[vdW-DF] Mn2PtAg (space group F222): DOS within ~0.4 eV of EF = 0.641 states/eV per atom, DOS spin polarization near EF = -46.02 %, largest local magnetic moment (spin contribution) = 3.867 μ_B
[HSE] Ti5Mo3Al4N4 (space group #156), Cd_Al defect (site 1 of 4), 8.33% Cd: DOS within ~0.4 eV of EF = 0.426 states/eV per atom
[HISS] SrMg11Pt (space group #2): DOS within ~0.4 eV of EF = 0.416 states/eV per atom
[r2SCAN+rVV10] 1T-NbSe2 (space group P-3m1): DOS within ~0.4 eV of EF = 0.525 states/eV per atom
[HSE] NbCo5 (space group F-43m), neutral B interstitial, 24-atom cell: DOS within ~0.4 eV of EF = 0.380 states/eV per atom, DOS spin polarization near EF = -7.95 %, total spin moment ms of the cell = 32.95 μ_B, largest local magnetic moment (spin contribution) = 2.048 μ_B
[GGA-PBEsol] A15 Nb3Pt (space group Pm-3n), Pb substituting for Nb, 1 in 24: DOS within ~0.4 eV of EF = 0.979 states/eV per atom
[HISS] Mg2Fe3P (space group #166), Ru_Fe defect, 1 in 12 (remark: not the ground state): DOS within ~0.4 eV of EF = 0.254 states/eV per atom, DOS spin polarization near EF = 8.93 %, total spin moment ms of the cell = 30.07 μ_B, largest local magnetic moment (spin contribution) = 3.031 μ_B
[SCAN+rVV10] Zr2Ru3In (space group P4/mmm), neutral C interstitial, 24-atom cell: DOS within ~0.4 eV of EF = 0.331 states/eV per atom
[optB88-vdW] Ti4Ag3 (space group #139): DOS within ~0.4 eV of EF = 0.723 states/eV per atom
[GGA-PBEsol] wurtzite InBi, Sn_Bi defect, 1 in 18: DOS within ~0.4 eV of EF = 0.189 states/eV per atom
[HSE] Ta3NbMo2 (space group P4/mmm), neutral Mo vacancy, 24-atom cell: DOS within ~0.4 eV of EF = 0.815 states/eV per atom
[BEEF-vdW] Sc6IrTe2 (space group #189): DOS within ~0.4 eV of EF = 1.067 states/eV per atom
[HSE] Nb2CN (space group #156), neutral Vac_C defect (site 2 of 2), 32-atom cell: DOS within ~0.4 eV of EF = 0.320 states/eV per atom
[GGA-PBEsol] SrPtAl6 (space group #123), Cu_Pt defect, 1 in 4: DOS within ~0.4 eV of EF = 0.284 states/eV per atom
[optB88-vdW] TiWMoAl9 (space group Fmm2): DOS within ~0.4 eV of EF = 0.360 states/eV per atom
[optB88-vdW] ordered LaIr2Sn1.5Ge0.5 (space group #115), neutral H_i defect, 30-atom cell: DOS within ~0.4 eV of EF = 0.520 states/eV per atom
[HSE12s] MgLa2Al7 (space group #115), Cd_Al defect (site 1 of 5), 1 in 28: DOS within ~0.4 eV of EF = 0.390 states/eV per atom
[HISS] AgCuO2 (space group #194), Cd_Cu defect, 1 in 8: DOS within ~0.4 eV of EF = 0.056 states/eV per atom, DOS spin polarization near EF = -81.72 %, total spin moment ms of the cell = 15 μ_B, largest local magnetic moment (spin contribution) = 1.114 μ_B
[DFT-LDA] A15 V3Au (space group #223): DOS within ~0.4 eV of EF = 1.444 states/eV per atom
[OFR2] ScNbPd14 (space group P4/mmm): DOS within ~0.4 eV of EF = 1.013 states/eV per atom
[vdW-DF2] Ca2Ni4PAs3 (space group C222), Sn substituting for As (4-fold site), 1 in 9: DOS within ~0.4 eV of EF = 0.666 states/eV per atom
[r2SCAN+rVV10] Ta2CrMn8Al (space group #156) (remark: doubtful): DOS within ~0.4 eV of EF = 0.951 states/eV per atom, DOS spin polarization near EF = 7.40 %, largest local magnetic moment (spin contribution) = 2.658 μ_B
[r²SCAN] Ti2W2AlC3 (space group #186): DOS within ~0.4 eV of EF = 0.279 states/eV per atom
[GGA-PBEsol] ordered Hf0.5Zr0.5As0.5P0.5 (space group #187), neutral Hf_Zr defect, 32-atom cell: DOS within ~0.4 eV of EF = 0.267 states/eV per atom